Compound  Symmetry  System  Functional  Remark  Result
ZrNi2Si2  I4/mmm  +2.4% biaxial strain in the (001) plane, other dimensions held  TM  -  DOS within ~0.2 eV of E_F 0.568 states/eV per atom; elastic strain energy 17.37 meV per atom; mean in-plane stress (negative in compression) 8.655 GPa
orthorhombic Hg4MnSe2Te3  Imm2  -  DFT (PBEsol)  not the ground state  DOS within ~0.2 eV of E_F 0.065 states/eV per atom; DOS spin polarization near E_F 57.62 %; Voigt–Reuss–Hill shear modulus 13.04 GPa; E_VRH 35.74 GPa; highest spin magnetic moment among all atomic sites 4.263 μB; polycrystalline Poisson's ratio ν (Hill average) 0.370
cubic CrAl  Pm-3m  -  LDA+SOC  not the ground state  DOS within ~0.2 eV of E_F 0.727 states/eV per atom; highest spin magnetic moment among all atomic sites 2.428 μB; maximum absolute m_orb over all atomic sites 0.002 μB
Hf2Mo  P-3m1  -  BEEF-vdW  -  DOS within ~0.2 eV of E_F 1.229 states/eV per atom; Voigt–Reuss–Hill shear modulus 40.31 GPa; E_VRH 110.3 GPa; second-order elastic constant C11 199.9 GPa; second-order elastic constant C12 136.9 GPa; second-order elastic constant C13 91.84 GPa
rhombohedral VPbO2  R-3m  -  r2SCAN meta-GGA  -  DOS within ~0.2 eV of E_F 0.500 states/eV per atom; ⟨v_F⟩ 3.112 10⁵ m/s; DOS spin polarization near E_F 85.27 %; highest spin magnetic moment among all atomic sites 1.579 μB
cubic Co2NiGa  F-43m  -  r2SCAN-L  -  DOS within ~0.2 eV of E_F 1.112 states/eV per atom; ⟨v_F⟩ 1.991 10⁵ m/s; DOS spin polarization near E_F -64.18 %; highest spin magnetic moment among all atomic sites 1.521 μB
cubic Mg2LaCu  F-43m  -  HSE06 hybrid DFT  -  DOS within ~0.2 eV of E_F 0.357 states/eV per atom; ⟨v_F⟩ 4.231 10⁵ m/s
AgCuZn4  P4/mmm  -  DFT (PBEsol)  -  DOS within ~0.2 eV of E_F 0.328 states/eV per atom